First-principles data

an unsupported GaN(100) film (NaCl structure, Fm-3m, 8 cation layers) (2 adsorbed H2O per face in a 2×2 cell (36 Å²)) was studied in r2SCAN on r2SCAN+rVV10 geometries (remark: not checked against measurements; it may have no barrier to the lower form; only metastable), where its total energy referenced to the bulk P63mc wurtzite crystal and isolated H2O molecules (T = 0 K) equals 731.6 meV per cation.
an unsupported AlN(100) film (NaCl structure, Fm-3m, 8 cation layers) (3 adsorbed H2O per face in a 2×2 cell (32 Å²)) was studied in PBEsol on r2SCAN+rVV10 geometries (remark: not checked against measurements; it may have no barrier to the lower form; only metastable), where its total energy referenced to the bulk P63mc wurtzite crystal and isolated H2O molecules (T = 0 K) equals 67.8 meV per cation.
an unsupported ZnO(100) film (NaCl structure, Fm-3m, 8 cation layers) (4 adsorbed H2O per face in a 2×2 cell (36 Å²)) was studied in r2SCAN+rVV10 (remark: not checked against measurements), where its total energy referenced to the bulk P63mc wurtzite crystal and isolated H2O molecules (T = 0 K) equals 69.6 meV per cation and its parent bulk energy referenced to wurtzite (P63mc) equals 148.0 meV per cation.